DFT results

The reaction Al-O + CH3OH → Al-OCH3 + H-O of one molecule with one Al-O bond in amorphous phase of Al2O3 (one representative scissile bond (1.81 Å), attacked Al centre bound to 4 O, leaving-group O bound to 4 Al at 105°, 106° and 109° to the scissile bond) was studied in r²SCAN+rVV10 (remark: a learned potential made the glass; other bonds change too; includes a lasting rearrangement of the glass; a higher saddle may lie on the way), where its transition-state ΔZPE with respect to the free molecule and the bare glass equals 0.10 eV.
Nickel substituting for indium (Ni_In) in bixbyite In2O3 (charge 0, spin 1/2, on the In site with 6 O at a mean 2.18 Å, about Ci symmetry, nucleus: O with 1 Ni at 1.96 Å and 3 In at 2.20 to 2.27 Å, 1.96 Å from the atom with the most spin, mean of 2 alike) was studied in PBEsol on HSE06 geometries, where its ¹⁷O A_iso equals -6.95 MHz, its electron–nuclear dipolar coupling constant T for ¹⁷O (A∥ = A_iso + 2T) equals -1.10 MHz, its ¹⁷O quadrupolar coupling constant C_Q equals -4.48 MHz and its site spin magnetisation (Voronoi-cell integration) equals 0.000 electrons.
Nb-doped SnO2 (P42/mnm, 2.08% of Sn sites substituted, 5.7×10²⁰ cm⁻³) (neutral dopants on a regular lattice, r2SCAN cell of the dopant-free crystal, SOC off) was studied in TASK on r²SCAN geometries (remark: not checked against measurements; dopant states pin the Fermi level, so the carrier count is an estimate), where its impurity scattering potential for electrons (rms matrix element times cell volume) at q = 0.57 Å⁻¹ and 1.07 eV from the conduction band edge equals 57 eV Å³.
Within LAK + Boltzmann transport with a constant mean free path, Zr2Ni7 in C2/m (structure optimized with r2SCAN, axes chosen so that b > c > a) (remark: the same calculation in r2SCAN missed its lab check) is found to have an apparent charge-carrier density from the modulus of the mean Hall constant at 295 K of 5.36 ×10²² cm⁻³ and a μ_Hall/ℓ (T = 295 K, MFP ℓ in nm) of 0.902 cm² V⁻¹ s⁻¹.
Within r²SCAN+rVV10, the reaction Si-N + NH3 → Si-NH2 + H-N of one molecule with one Si-N bond in amorphous phase of Si2N2O (one bond picked for low TS energy, r = 1.76 Å, attacked Si coordination: 2 O + 2 N, leaving N coordination: 3 Si (116°, 130° to the bond)) (remark: this method missed its lab check on reaction energies; a learned potential made the glass) is found to have an E(product) − E(empty glass) − E(free molecule) of -0.76 eV.
polar orthorhombic (Pca21) Hf0.5Zr0.5O2 with Nb on 12.5% of the cation sites and N on 6.25% of the anion sites (zero stress, single Hf14Zr14Nb4O60N4 SQS cell, homogeneous polarization switching with polar and spacer layers interchanged) was studied in r²SCAN+rVV10 (remark: another path to the same state is lower), where its transition-state volume per cation equals 35.42 Å^3 and its calculated energy gap (at the transition state) equals 3.12 eV.
F on O's site in cubic Y2O3 in Ia-3 (charge 0, spin 1/2, about C1 symmetry, nucleus: Y with 5 O at 2.21 to 2.37 Å and 1 F at 2.60 Å, with the most spin) was studied in hybrid DFT (HSE06) (remark: hardly checked against measurements for such a metal; this charge is never the stable one; the orbital term is left out, and may be large; the isotropic part lacks core polarization), where its yttrium-89 principal hyperfine coupling closest to zero equals -63.6 MHz, its ⁸⁹Y HFC principal value (middle in magnitude) equals -65.3 MHz and its largest-magnitude principal component of A(⁸⁹Y) equals -73.3 MHz.
An In atom (bonded to 6 O; 3.96 Å from the defect) at interstitial H (charge +1; as a hydroxyl; nearest metals Zn at 2.5 Å, Zn at 2.5 Å, In at 2.7 Å, Zn at 2.7 Å and In at 3.0 Å) in amorphous In-Ga-Zn oxide (In:Ga:Zn = 2:1:3) was studied in HSE06 on r²SCAN geometries (remark: such values missed their lab check, which had only other elements; a learned potential made the glass), where its ¹¹⁵In NMR quadrupolar coupling parameter C_Q equals 250 MHz.